DFT results

MoIrRu3Ni3 (P-4m2) was studied in r²SCAN (remark: without LO-TO splitting), where its highest zone-center phonon equals 231 cm⁻¹. the cobalt tungsten germanide Co2WGe2 (I4/mmm, tetragonal) was studied in PET-OMat-S (machine-learned potential) (remark: without LO-TO splitting), where its highest zone-center phonon equals 348 cm⁻¹. Within PET-OMat-S (machine-learned potential), intermetallic MnRePt6Ni (Fmm2, orthorhombic) (remark: without LO-TO splitting) is found to have a highest zone-center phonon of 243 cm⁻¹. ordered YP0.25Sb0.75 (Cmmm, orthorhombic) was studied in MACE-MPA-0 (machine-learned potential) (remark: without LO-TO splitting), where its highest zone-center phonon equals 209 cm⁻¹. AgGa2S3Cl (Cm, monoclinic) was studied in PBEsol (remark: without LO-TO splitting), where its highest zone-center phonon equals 378 cm⁻¹. Within HSE06, Mo3Ru4Ti (I4/mmm) (remark: without LO-TO splitting) is found to have a highest zone-center phonon of 336 cm⁻¹. Within PET-OMat-S (machine-learned potential), ordered Mg0.2Cd0.8S0.4Se0.6 (R3m, rhombohedral) (remark: without LO-TO splitting) is found to have a highest zone-center phonon of 304 cm⁻¹. Within PBEsol, the zirconium tantalum niobium antimonide ZrTaNbSb (I4/mmm, tetragonal) (remark: without LO-TO splitting) is found to have a highest zone-center phonon of 222 cm⁻¹. C32H30O8S2 (P-1, triclinic) (P = 1 GPa) was studied in PET-OMAD-S+D3(BJ) (machine-learned potential) (remark: without LO-TO splitting), where its highest zone-center phonon equals 3118 cm⁻¹. Sn4PbSiN2 (P2/m, monoclinic) was studied in r²SCAN (remark: without LO-TO splitting), where its highest zone-center phonon equals 436 cm⁻¹. Within PET-OMat-S (machine-learned potential), Ru4CoPt3Al8 (I4/mmm) (remark: without LO-TO splitting) is found to have a highest zone-center phonon of 419 cm⁻¹. Within PBEsol, Al4B3P7 (Imm2, orthorhombic) (remark: without LO-TO splitting) is found to have a highest zone-center phonon of 681 cm⁻¹. intermetallic CaYLi2Sn2 (P-3m1, trigonal) was studied in PET-MAD-S 1.6 (machine-learned potential) (remark: without LO-TO splitting), where its highest zone-center phonon equals 388 cm⁻¹. Within rVV10, SrCdSCl2 (P2/m, monoclinic) (remark: without LO-TO splitting) is found to have a highest zone-center phonon of 247 cm⁻¹. Within r²SCAN, Tl4MoS4 (P-43m) (remark: doubtful; without LO-TO splitting) is found to have a highest zone-center phonon of 360 cm⁻¹. Within SevenNet-0 (machine-learned potential), intermetallic YGaSn (P6/mmm, hexagonal) (remark: doubtful: it relaxed to a cell whose proportions differ from the given one's by over 8%; without LO-TO splitting) is found to have a highest zone-center phonon of 180 cm⁻¹.